1. orthorhombic GdYThO2NH3 in Imm2, temperature: 300: Boltzmann equation in PET-OMat, on a structure that the potential relaxed and DFT didn't MLIP-BTE fraction of phonon thermal conductivity arising from intermode tunneling at 300 K 0.93 %, τ_4ph⁻¹/τ_tot⁻¹ for heat-carrying phonons at T = 300 K (machine-learned potential, Boltzmann equation) 4.9 %, phonon mean free path at 50% cumulative lattice thermal conductivity at 300 K (BTE, machine-learning potential) 100.3 nm, aa component of the lattice thermal conductivity tensor at 300 K (phonon Boltzmann equation, ML interatomic potential) 16.82 W/(m K), BTE-calculated LTC along the b axis at 300 K using a machine-learning force field (MLFF) 14.32 W/(m K), c-axis lattice thermal conductivity at 300 K from the Boltzmann transport equation with a machine-learned potential 9.96 W/(m K)
2. tetragonal HfO2 in P42/mnm, temperature: 300: Boltzmann equation in PET-MAD, on a structure that the potential relaxed and DFT didn't MLIP-BTE fraction of phonon thermal conductivity arising from intermode tunneling at 300 K 0.97 %, τ_4ph⁻¹/τ_tot⁻¹ for heat-carrying phonons at T = 300 K (machine-learned potential, Boltzmann equation) 4.4 %, phonon mean free path at 50% cumulative lattice thermal conductivity at 300 K (BTE, machine-learning potential) 41.6 nm, aa component of the lattice thermal conductivity tensor at 300 K (phonon Boltzmann equation, ML interatomic potential) 21.98 W/(m K), BTE-calculated LTC along the b axis at 300 K using a machine-learning force field (MLFF) 21.98 W/(m K), c-axis lattice thermal conductivity at 300 K from the Boltzmann transport equation with a machine-learned potential 31.20 W/(m K); vs experimental value: HfO2 (monoclinic, P21/c): thermal conductivity = 1.14 W/(m K); HfO2 (phase not stated): thermal conductivity = 1.7 W/(m K) (typical insulator ceramic)